DFT results

formula & symmetry & functional & result \\
\hline
BaMoF7 & P21/m & r2SCAN+U & dNN(Mo–F) 1.90 angstrom; dNN(Ba–F) 2.65 angstrom \\
trigonal Pb3Mg3(TeO6)(PO4)2 & P321 & r²SCAN & dNN(P–O) 1.53 angstrom; dNN(Te–O) 1.92 angstrom; dNN(Mg–O) 1.94 angstrom; dNN(Pb–O) 2.35 angstrom \\
La4Ga6O15 & Ima2 & r²SCAN & dNN(Ga–O) 1.81 angstrom; dNN(La–O) 2.34 angstrom \\
monoclinic MnTi2F9 & C2/m & r2SCAN+U & dNN(Ti–F) 1.85 angstrom; dNN(Mn–F) 2.08 angstrom \\
rhombohedral TlDyTe2 & R-3m & r2SCAN+rVV10 & dNN(Dy–Te) 3.08 angstrom; dNN(Tl–Te) 3.43 angstrom \\
orthorhombic K2NiP2 & Cmcm & r²SCAN & minimum P–P interatomic distance 2.18 angstrom; dNN(Ni–P) 2.24 angstrom; dNN(K–Ni) 3.23 angstrom; dNN(K–P) 3.30 angstrom \\
Mg3Al2N4 & C2/c & r²SCAN & dNN(Al–N) 1.86 angstrom; dNN(Mg–N) 2.14 angstrom \\
cubic YFe4P12 & Im-3 & r²SCAN & dNN(Fe–P) 2.23 angstrom; dNN(Y–P) 2.97 angstrom \\
orthorhombic ErVO3 & Pnma & r2SCAN+U & dNN(V–O) 1.98 angstrom; dNN(Er–O) 2.22 angstrom \\
orthorhombic KCdCl3 & Pnma & r2SCAN+rVV10 & dNN(Cd–Cl) 2.52 angstrom; dNN(K–Cl) 3.19 angstrom \\
triclinic SrAg2SiSe3S & P1 & r2SCAN+rVV10 & dNN(Si–S) 2.12 angstrom; dNN(Si–Se) 2.28 angstrom; dNN(Ag–S) 2.52 angstrom; dNN(Ag–Se) 2.59 angstrom; dNN(Sr–Se) 3.20 angstrom \\
monoclinic BaGaH5 & P21 & r²SCAN & dNN(Ga–H) 1.56 angstrom; dNN(Ba–H) 2.67 angstrom; minimum H–H interatomic distance 2.70 angstrom \\
monoclinic AgAsSe & P21 & r²SCAN & dNN(As–Se) 2.42 angstrom; dNN(Ag–Se) 2.57 angstrom \\
monoclinic La3ONSe2 & C2/m & r²SCAN & dNN(La–N) 2.25 angstrom; dNN(La–O) 2.41 angstrom; dNN(La–Se) 3.00 angstrom \\
triclinic Bi3O5 & P-1 & r²SCAN & dNN(Bi–O) 2.05 angstrom \\
trigonal CaCo2F6 & P-31m & r2SCAN+U & dNN(Co–F) 2.04 angstrom; dNN(Ca–F) 2.27 angstrom \\